First-principles data

With r²SCAN on HSE06 geometries, we obtain for Sn on In's site next to a vacancy of P in zinc-blende InP (F-43m) (charge +1, spin 1/2, about Cs symmetry) (remark: this charge is never the stable one) a net spin on all the In atoms of 0.48 electrons, a net spin on all the P atoms of 0.41 electrons and a net spin on all the Sn atoms of 0.11 electrons.

With DD-PBE0 on HSE06 geometries, we obtain for H_i–Zn_Al in wurtzite AlN (P6_3mc) (charge +1, spin 1/2, about Cs symmetry, nucleus: Al with 4 N at 1.86 to 1.94 Å, 1.94 Å from the atom with the most spin) a quadrupole coupling eQVzz/h of ²⁷Al of 7.88 MHz and a net spin on the atom (in its Voronoi cell) of 0.000 electrons.

Calculations on V_Si + 2 H near the Si4O5N2/Si(001) interface (Si side of interface 1, d = 3.4 Å) with HISS (remark: one site in one model; a nearby site is lower; a lower state of another sort isn't counted; a broken-symmetry spin state; not checked against measurements) yield a passivation reaction energy (negative if exothermic) exchanging atoms with H2 molecules (Fermi level at mid-gap of Si) of -2.13 eV.

Calculations on a vacancy of O next to a vacancy of O in wurtzite BeO (P63mc) (charge -2, atom: O with 3 Be at 1.55 Å, 2.9 Å from the defect) with r²SCAN ΔSCF (remark: such values missed their lab check) yield a core-level O 1s binding-energy shift (relative to the perfect crystal) of -2.57 eV, an initial-state part of the O 1s shift (relative to the perfect crystal) of -2.36 eV and a final-state (screening) part of the O 1s shift (relative to the perfect crystal) of -0.21 eV.

Calculations on the gas-phase dissociative electron attachment e⁻ + TaO(OH)(OtBu)2 → Ta(OH)(OtBu)2 + O⁻ with r²SCAN-D4//ωB97X-D3(BJ) (remark: not checked against measurements) yield a thermochemical threshold energy at 0 K of 6.78 eV.

With rev-vdW-DF2//r²SCAN+rVV10, we obtain for the removal of one surface atom as NH3(g) on GaN(0001) with 75% of the surface Ga atoms terminated by NH2 and 25% by NH3, after adsorption of 7.6 HF/nm² (lateral cell area of 1.05 nm²) (remark: not checked against measurements; an upper bound; the polar slab has an unscreened field) a removal energy (at the easiest site found, with any ligands taken from the surface) of 0.42 eV.

With RPBE, we obtain for a single Bi adatom on Fe(100) a distance to the nearest Fe atom (at its lowest site) of 2.77 Å, a height above the clean surface's outermost atom (at its lowest site) of 1.75 Å, a Bader charge (at its lowest site) of -0.30 e and a magnitude of its Hirshfeld spin moment (at its lowest site) of 0.08 μB.

With RPBE + harmonic transition-state theory on rescaled r²SCAN geometries and vibrations, we obtain for P migration by the interstitial mechanism in CoSi2 (Fm-3m) (at rest P takes a site of Co and pushes that atom out, under 1 bar of P2, as if the solution stayed dilute and no compound formed) (remark: not checked against measurements; reaching this path from the most stable site may cost more) a log10 of the permeability in atoms/(m s) (100 °C) of -21.7, a log10 of the permeability in atoms/(m s) (400 °C) of -4.0 and a log10 of the permeability in atoms/(m s) (800 °C) of 4.3.

With optB88-vdW//rev-vdW-DF2, we obtain for an adlayer of Me-amd on Al/Cu-terminated η2-CuAl(001) (axes b < c < a) (1.48 nm² cell, Me-amd: N,N'-dimethylacetamidinate) (remark: not checked against measurements; a forced packing, past saturation) a mean formation energy per adsorbate (4.1 per nm², against CH4(g), NH3(g) and H2(g)) of 2.83 eV.

With HSE06 + transition-state theory with r²SCAN prefactors, we obtain for interstitial H in a-InGaZnO4 at a reduced density of 5.53 g/cm³ (sample #7, 168 atoms) (remark: a learned potential made the glass; the activation energy is too high, to judge by measurements) a log10 of the diffusivity's Arrhenius prefactor in cm²/s (charge +1, 100 to 400 °C) of -1.1.

With ωB97M-V//ωB97X-D3(BJ), we obtain for the pre-reactive complex in the gas-phase reaction of In(CH3)3 with (CH3)3CNH2 forming In((CH3)3CNH)(CH3)2 and CH4 (singlet spin state) (remark: not checked against measurements) an enthalpy at 298 K relative to the separated reactants of -75.2 kJ/mol.

Calculations on a Hf atom (bonded to 4 Cl, and to 2 O of the surface) of intact adsorbed HfCl4 on hydroxylated hexagonal La2O3(0001) (10.0 OH/nm²) (adsorbed at an areal density of 0.83/nm²) with r²SCAN ΔSCF on r²SCAN+rVV10 geometries (remark: not checked against measurements; one of several forms of this termination; the surface is metastable, as it has a lower form; a bond of the surface opens; a little less sure, as it converged slowly; less sure for a transition metal in a compound) yield a core-level Hf 4f7/2 binding-energy shift (relative to Hf bonded to 4 Cl in gaseous HfCl4) of -3.98 eV and a final-state (screening) part of the Hf 4f7/2 shift (relative to Hf bonded to 4 Cl in gaseous HfCl4) of -1.21 eV.